| formula | symmetry | case | method | remark | result |
|---|---|---|---|---|---|
| the reaction CH2OH* → CH2* + OH* on Si-terminated C54-TiSi2(111) | - | - | harmonic transition-state theory on r2SCAN+rVV10//rev-vdW-DF2 | the same calculation in rev-vdW-DF2 missed its lab check on barriers | log10 of the forward rate coefficient in s⁻¹ at 200 °C 5.4; log10 of the forward rate coefficient in s⁻¹ at 300 °C 6.7; log10 of the forward rate coefficient in s⁻¹ at 400 °C 7.7; common logarithm of the rate constant of the back reaction in s⁻¹ per site, at 300 °C and unit coverages -3.7 |
| clean W(110) | - | C atom (bonded to 3 H and C; one of 2 alike) of intact adsorbed 3-hexyne, coverage = 0.88/nm2 | RPBE ΔSCF on r2SCAN+rVV10 geometries | not checked against measurements | core-level C 1s binding-energy shift (relative to C bonded to 3 H and C in gaseous hexyne, after adding the adsorbate-free surface's work function) -1.03 eV |
| 2×1-reconstructed Si(100) with each dimer atom terminated by one H | - | reaction Si-H* + SiMe3(NMe2) → Si-SiMe3* + HNMe2 (ligand exchange on a hydrogen-ended surface), surface cell area 1.18 nm² | r2SCAN+rVV10 | not checked against measurements | pre-reaction adsorption energy, negative when bound -0.43 eV; E(separated products) − E(separated reactants) 0.10 eV; E_rxn with the gaseous product still adsorbed, relative to the separated reactants -0.19 eV; energy cost of desorbing the gaseous product from the surface 0.29 eV |
| CH₃CCH(ads) on the mixed Sc–Si termination of ScSi(010) (unit cell edges c < a < b) | - | - | detailed balance with unit sticking on r2SCAN+rVV10//rev-vdW-DF2 | the same calculation in rev-vdW-DF2 missed its lab check on binding energies | log10 of the rate constant for desorption in s⁻¹ at 200 °C -2.2; log10 of the rate constant for desorption in s⁻¹ at 300 °C 1.2; log10 of the rate constant for desorption in s⁻¹ at 400 °C 3.6 |
| amorphous GeS2 | - | one He atom | transition-state theory on r2SCAN+rVV10 | not checked against measurements; a learned potential made the glass; uncertain by an order of magnitude or more; a real film may be far more permeable; in some cells a lower path may be missing | log10 of the permeability coefficient in mol/(m·s·Pa) at infinite dilution and 25 °C, median over 5 simulation cells -17.7; log10 of the permeability coefficient in mol/(m·s·Pa) at infinite dilution and 200 °C, median over 5 simulation cells -15.9; log10 of the permeability coefficient in mol/(m·s·Pa) at infinite dilution and 400 °C, median over 5 simulation cells -15.0 |
| He–In pair (neutral atoms, isolated) | - | pair potential normalized to the Coulomb repulsion of the bare nuclei, lowest electronic state obtained | scalar-relativistic r2SCAN | not checked against measurements | ratio of the interatomic potential to the unscreened nuclear Coulomb repulsion at 2.2 Å 0.000515; ratio of the interatomic potential to the unscreened nuclear Coulomb repulsion at 2.4 Å 0.000301; ratio of the interatomic potential to the unscreened nuclear Coulomb repulsion at 2.6 Å 0.000174; ratio of the interatomic potential to the unscreened nuclear Coulomb repulsion at 2.8 Å 0.000100 |
| MoOBr(ads) on Si-terminated t-MoSi₂(112) (O precoverage = 12.1 nm⁻²) | - | 1.24 nm² surface supercell | rev-vdW-DF2 | the surface itself rearranges; the layer rearranges into a higher form than its reference, and a lower one may exist; the layer has a lower arrangement that the search missed; may include a further rebuilding of the surface | Bader charge on the adsorbate (net) -0.78 e; work function change upon adsorption, ΔΦ 0.10 eV; harmonic ν_max of the adsorbate 694 cm^-1 |
| reaction H2* + Cl* → HCl* + H* on Al-terminated γ-TiAl(110) | - | - | rev-vdW-DF2 | not checked against measurements | ΔE_rxn (species adsorbed separately) 0.56 eV |
| w-AlN with a 180° domain wall on (213̄0) | - | kinked IDB*, kink spacing 2½ cells, migrating by kink motion, -4% biaxial strain perpendicular to the polar axis | LDA on r2SCAN+rVV10 geometries | not checked against measurements | σ_DW 365.7 mJ/m²; Peierls barrier of the domain wall per unit area 301.1 mJ/m² |
| splitting of a free TiH₂Cl₂ molecule into neutral TiHCl₂ and H fragments | - | - | PBE0-D3(BJ)//ωB97X-D3(BJ) | not checked against measurements | bond dissociation energy at 0 K 2.09 eV |
| gas-phase reaction VCl4 + H2O → VCl3(OH) + HCl | - | - | ωB97M(2)//PBE0-D3(BJ) | not checked against measurements | reaction enthalpy change, ΔH_rxn (298 K) 10.8 kJ mol⁻¹ |
| GaAs (space group F-43m) doped with 3.4×10²⁰ cm⁻³ Be occupying 1.56% of the Ga sublattice | - | host at its undoped r2SCAN lattice constants, with an ordered array of neutral impurities | r²SCAN | the same calculation in HSE06 missed its lab check | SOC correction to m*_opt for the undoped host with rigid bands filled to the same hole density 23 % |
| an In vacancy with added H near the interface of amorphous HfO2 on amorphous In3GaZn2O8 | - | 3.2 Å into the amorphous In3GaZn2O8 from interface 1 | TASK | one site in one model; a metastable level in HSE06; the glass itself may hold the carrier; the same calculation in HSE06 missed its lab check | thermodynamic charge-state transition energy (0/-1) measured from the valence band top of amorphous In₃GaZn₂O₈ 0.52 eV; thermodynamic charge-state transition energy (-1/-2) measured from the valence band top of amorphous In₃GaZn₂O₈ 0.17 eV |
| NiAl | Pm-3m | (6 -1 1) surface, unreconstructed, vicinal to Al-ended (100), second lowest-energy edge termination in PBEsol at midway chemical potentials, whose least coordinated atom is Al with 6 neighbours, stoichiometric | RPBE on rescaled PBEsol geometries | not checked against measurements | surface energy per unit area (chemical potentials midway between the pure elements' limits) 1.94 J/m2 |
| CaAu5 | F-43m | r2SCAN structure | HSE06 | - | ballistic conductance per unit area across the (001) plane 0.380 ×10¹⁵ S/m²; ballistic conductance per unit area across the (110) plane 0.383 ×10¹⁵ S/m²; ballistic conductance per unit area across the (111) plane 0.384 ×10¹⁵ S/m² |
| gas-phase reaction Co(acac)(C2H4)2 → Co(acac)(C2H4) + C2H4 | - | acac: acetylacetonato | a collision-limit estimate on CCSD(T)//PBE0-D3(BJ) | not checked against measurements; a ground state's spin is unsure; at the collision or kT/h limit | upper bound on log10(k∞/s⁻¹) at 400 °C 13.1 |